TPSS predicts that HfTi2SiO8 (Pmmn, #59) has a harmonic average of the effective mass of holes over crystal directions of 2.107 m_0.
r²SCAN gives the Y-Ru compound YRu (R-3m, #166) a volume of 20.3 Å^3/atom.
GGA-PBEsol predicts that the Ir-Co compound Ir3Co4 (R3m, #160) has a net magnetic moment μ of 0.95 μB per atom.
HSE06+BSE gives BF2 (P21/c, #14) (at 0.5 GPa) an Eb^exc of the direct-exciton ground state of 3.441 eV, an energy of the first bright exciton of 3.385 eV and an index of refraction at 589 nm (excitons included) of 1.494.
r²SCAN gives the Ca-Hg-Sn compound Ca2HgSn (Fm-3m, #225) a lattice parameter along the a axis of 7.651 Å, a density ρ of 5.925 g cm⁻³ and an average distance from each atom to its closest neighbor of 3.313 Å.
r²SCAN predicts that ScCsSe2O8 (P-3m1, #164) has a median optical excitation energy of 10.47 eV.
r²SCAN predicts that the Ni-Al compound Ni2Al3 (I4/mmm, #139) (-1.2% uniaxial deformation along [100]) has a density of states N(E) averaged over approximately EF ± 0.2 eV of 0.248 states/eV per atom, an E_strain of 0.398 meV/atom and a stress along the uniaxial loading direction (positive for tension) of -0.761 GPa.
HSE12s predicts that tungsten niobium vanadium carbide (WNbV2C3) (R3m, #160) has a volume of 10.5 Å^3/atom.
GGA-PBEsol predicts that potassium tantalum oxide (KTaO2) (R3m, #160) has a formation enthalpy of -2.17 eV per atom.
PBEsol+U predicts that a nanosheet of plutonium chloride (PuCl3) has a largest single-site spin moment (m_max) of 5.089 μB.
r²SCAN gives cesium tin bismuth bromide (CsSnBiBr6) (P-31m, #162) a volume of 41.2 Å^3/atom.
HSE predicts that bismuth tungsten oxide (Bi2WO6) (Aea2, #41) (-2% (100) biaxial strain) has a calculated minimum direct energy gap of 3.310 eV, a harmonic average of the effective mass of holes over crystal directions of 5.701 m_0, an E_strain of 4.550 meV/atom and a mean biaxial stress (tension positive) of -2.617 GPa.
HSE predicts that the Ba-Co-Ga compound BaCoGa6 (P4/mmm, #123) (at 15 GPa) has a calculated energy gap of 0.00 eV.
r²SCAN gives the Mn-Co-Al compound Mn3Co4Al (Cmmm, #65) (+2.25% biaxial strain parallel to (001), zero out-of-plane strain) a density of states N(E) averaged over approximately EF ± 0.2 eV of 0.654 states/eV per atom, a spin polarisation in the vicinity of the Fermi level of 61.18 % and a largest single-site spin moment (m_max) of 3.064 μB.
r²SCAN predicts that Cu2HPTe4 (P1) has a density of states N(E) averaged over approximately EF ± 0.2 eV of 0.052 states/eV per atom.
PBEsol+DMFT gives the Ta-Cr-Fe-Ru compound Ta2CrFeRu2 (C2/m, #12) (+1.5% uniaxial deformation along [100]) a max. long-lived d moment (PM state) of 0.961 μB, a maximum equal-time d-shell moment of 2.069 μB and a mass enhancement m*/m of 1.548.
PET-OMAD-S (machine-learned potential) gives rubidium mercury phosphide (Rb4HgP2) (R-3m, #166) a B0 of 16 GPa.
GGA-PBEsol gives TiFeCoIn (F-43m) (remark: without LO-TO splitting) an ω_max(Γ) of 251 cm^-1.
LDA predicts that the Ti-Mo-Co-Cu compound Ti3MoCo2Cu2 (P4mm, #99) has a density of states N(E) averaged over approximately EF ± 0.2 eV of 0.628 states/eV per atom.
rev-vdW-DF2 predicts that ordered Si0.75Ge0.25S2 (I-42m, #121) has a harmonic average of the effective mass of holes over crystal directions of 0.950 m_0.
HSE predicts that the Y-Zn-In compound Y2Zn2In (P4/mbm, #127) (remark: doubtful: it includes the strain energy of another functional's geometry) has a formation enthalpy of -0.49 eV per atom.
HSE gives the Zn-Y-Pd compound ZnY2Pd3 (P4/mmm, #123) (+2% (001) biaxial strain) (remark: doubtful: the k-mesh, or the interpolation on it, may be too coarse) a density of states N(E) averaged over approximately EF ± 0.2 eV of 0.503 states/eV per atom, an E_strain of 6.598 meV/atom and a mean biaxial stress (tension positive) of 2.188 GPa.
HSE predicts that TaZnAl2 (I4/mmm) (remark: without LO-TO splitting) has an ω_max(Γ) of 347 cm^-1.
r²SCAN gives stannite Cu2ZnGeS4 a calculated minimum direct energy gap of 0.792 eV. As measured, it has a band gap of 2.25 eV (stannite, 300 K, direct).